gas-phase abstraction Ru(MeCp)2 + O → Ru(cyclo[C(CH2)CHCHCHCH])(MeCp) + OH
functional: ωB97M-V//ωB97X-D3(BJ)
Eckart tunneling correction factor for the highest transition state at 100 °C: 2.1
Eckart tunneling correction factor for the highest transition state at 200 °C: 1.7
Eckart tunneling correction factor for the highest transition state at 300 °C: 1.4
Eckart tunneling correction factor for the highest transition state at 400 °C: 1.3

gas-phase formation of TiCl3I and CH4 from Ti(CH3)Cl3 and HI by protonolysis
functional: ωB97M-V//ωB97X-D3(BJ)
Eckart tunneling correction factor for the highest transition state at 100 °C: 1.1
Eckart tunneling correction factor for the highest transition state at 200 °C: 1.1
Eckart tunneling correction factor for the highest transition state at 300 °C: 1
Eckart tunneling correction factor for the highest transition state at 400 °C: 1

the gas-phase oxidative addition Ru(dmbd)(CO)2 + HF → RuH(dmbd)F(CO)2, dmbd: 2,3-dimethylbutadiene
functional: ωB97M-V//ωB97X-D3(BJ)
Eckart tunneling correction factor for the highest transition state at 100 °C: 2.3
Eckart tunneling correction factor for the highest transition state at 200 °C: 1.6
Eckart tunneling correction factor for the highest transition state at 300 °C: 1.4
Eckart tunneling correction factor for the highest transition state at 400 °C: 1.3

gas-phase oxidative addition Rh(EtCp)(CO) + CH4 → RhH(EtCp)(CH3)(CO)
functional: ωB97M-V//ωB97X-D3(BJ)
Eckart tunneling correction factor for the highest transition state at 100 °C: 1
Eckart tunneling correction factor for the highest transition state at 200 °C: 1
Eckart tunneling correction factor for the highest transition state at 300 °C: 1
Eckart tunneling correction factor for the highest transition state at 400 °C: 1